Simulation summary

## three-coordinated O vacancy next to the Ge dopant in ZrO2 (Δμ(O) = −3.75 eV)
VASP (PBEsol, Makov-Payne) results
optical trap depth of the first electron: 2.75 eV
Eb: 0.510 eV

## LuBi2O4I (P4/mmm)
HSE06 results
calculated direct band gap: 2.74 eV

## DyIrSn (P-62m)
r2SCAN results
V/N: 21.0 A^3/atom

## CaLaSi (P63/mmc)
r2SCAN results
ΔEf: -0.46 eV per atom

## CsNiGe (Pnma), (001) surface, no spin
r2SCAN results
work function φ: 1.85 eV

## scheelite-type calcium tungstate
r2SCAN results
DOS effective mass of electrons mde: 3.90 mₑ
lightest principal electron mass: 3.31 mₑ
heaviest principal electron mass: 6.28 mₑ
CB to CB+1 separation ΔE at the CBM k-point: 0.45 eV
valence-band DOS effective mass: 6.33 mₑ
hole effective mass in the lightest direction: 2.23 mₑ

## Tb2Ni2Cd (Cmmm)
r2SCAN results
remark: 4f levels left out
calculated bandgap energy: 0.00 eV

## Si: silicon with 2 B added and 3 Si removed, in charge state −2, structure c65a17
r2SCAN results
energy change from the start: -0.26 eV

## γ-bismuth triborate
r2SCAN results
magnetic moment: 0.00 Bohr magnetons per atom

## Li2BaI4 (I422)
r²SCAN+rVV10 results
density: 4.30 g cm⁻³
ΔE vs. competing phases: 39 meV/atom
crystal binding energy relative to isolated atoms: 3.25 eV per atom

## Na2HgCl4 (sodium tetrachloromercurate) (Pbam)
HSE06 results
calculated bandgap energy: 3.60 eV

## YBiO2Br2 (P21/m)
r2SCAN results
V/N: 21.6 A^3/atom

## SmNi2Sn2 (P4/nmm)
r2SCAN results
ΔEf: -0.53 eV per atom

## AgScSn2S6 (R3)
r2SCAN results
ΔEf: -0.83 eV per atom

## Ba2MnFeO6 (Fm-3m)
r²SCAN+U results
maximum on-site magnetic moment: 3.78 Bohr magnetons
μ_0M_s: 0.74 T
Fermi-level spin polarization magnitude: 23 %
FM stabilisation energy against the most favourable competing order: 45 meV per magnetic atom

## anti-CdI2-type silver subfluoride
r²SCAN+rVV10 results
ΔEf: -0.86 eV per atom
observed: formation enthalpy = -211 kJ/mol (298.15 K)